Crystal, Space group, System, Theory, Result
ZnCoO2, P3m1, "50% unlike-species pairs, P3m1 ordering", GGA-PBEsol, lattice constant a 3.190 Å; lattice constant c 15.73 Å; density 5.616 g/cm³; mean distance to the nearest neighbour 1.954 Å
MoV2NbS6, R3, biaxially strained by +1% in the (0001) plane, MACE-MPA-0 (machine-learned potential), volume 17.1 Å³/atom